DFT results

formula	space group	system	theory	remark	result
hydrogen bromide phase III	-	at 1 GPa	HSE06+D3	-	minimum optical phonon frequency ω_min at the Γ point (imaginary modes negative) 47.77 cm-1
Cu2STe	I-42d	-	DFT-PBEsol	-	density of states N(E) averaged over approximately EF ± 0.2 eV 0.652 states/eV per atom; shear modulus (VRH average) 7.79 GPa; Hill Young's modulus EH 22.63 GPa; elastic stiffness constant C11 82.97 GPa; elastic stiffness constant C12 76.96 GPa; elastic stiffness constant C13 77.73 GPa
WMoSi2	Imm2	on the lattice of WTiSi2	DFT-HSE06	-	calculated band gap 0.0 eV
Mg4HgS5	R3m	-	DD-RSH-CAM	-	calculated Eg^dir 3.097 eV
Y2Cu3Zn	R-3m, rhombohedral	on the lattice of Y2Ir3Zn	DFT-r2SCAN	-	calculated band gap 0.0 eV
YAlF6	Fm-3m, cubic	-3% biaxial strain in the (001) plane	LDA (VWN)	-	calculated Eg^dir 7.248 eV
Sc4Ir2Cu	R-3m	-	DFT-PBEsol	-	minimum optical phonon frequency ω_min at the Γ point (imaginary modes negative) 79.23 cm-1; ρab (phonon-limited, 300 K) 20.40 μΩ-cm; c-axis resistivity due to electron-phonon scattering at room temperature 23.23 μΩ-cm; electron-phonon coupling constant λ 0.318; mean free path le of conduction electrons at room temperature 6.278 nm
Te3SeO12	P2, monoclinic	-	DFT-r2SCAN	-	crystal density 5.527 g cm⁻³; ⟨dNN⟩ 1.869 Å; cell parameter a 4.747 Å; lattice constant b 8.234 Å; length of lattice vector c 5.027 Å; β angle of the conventional unit cell 91.45 deg
ZnGa2Te2Se2	C2, monoclinic	-	DFT-PBEsol	doubtful	static εr 13
AgCu2In	Ama2	-	SCAN	-	density of states N(E) averaged over approximately EF ± 0.2 eV 0.307 states/eV per atom
strontium nitride bromide	R3m, rhombohedral	on the lattice of Ca2NBr	DFT-r2SCAN	-	⟨dNN⟩ 2.636 Å; average distance from the Sr site to its 3 nearest neighbors 2.503 Å
SiTeH2	Cm	-	DFT-HSE06	-	calculated Eg^dir 2.574 eV